r²SCAN+SOC gives hole transport in Ruddlesden-Popper Rb$_{3}$Cd$_{2}$Cl$_{7}$ a max. power factor/τ (T = 300 K) of 26 ×10¹⁰ W/(m K² s), a max. power factor/τ (T = 600 K) of 33 ×10¹⁰ W/(m K² s) and a max. power factor/τ (T = 900 K) of 37 ×10¹⁰ W/(m K² s). HSE06+SOC predicts that free carriers (electrons) in Na1 P2 S6 Sb1 (P2$_{1}$) has a max. power factor/τ (T = 300 K) of 5.3 ×10¹⁰ W/(m K² s), a max. power factor/τ (T = 600 K) of 10 ×10¹⁰ W/(m K² s) and a max. power factor/τ (T = 900 K) of 12 ×10¹⁰ W/(m K² s). HSE06+SOC predicts that electrons in Rb2ZnI4 (P21/m) has a maximum power factor divided by relaxation time at room temperature with a Seebeck coefficient magnitude of at least 100 μV/K of 2.6 ×10¹⁰ W/(m K² s). HSE06+SOC predicts that free carriers (electrons) in Cd2 Hg1 Mg1 Se4 (I-42m) has a max. power factor/τ (T = 300 K) of 1.4 ×10¹⁰ W/(m K² s), a max. power factor/τ (T = 600 K) of 3.9 ×10¹⁰ W/(m K² s) and a max. power factor/τ (T = 900 K) of 7.0 ×10¹⁰ W/(m K² s).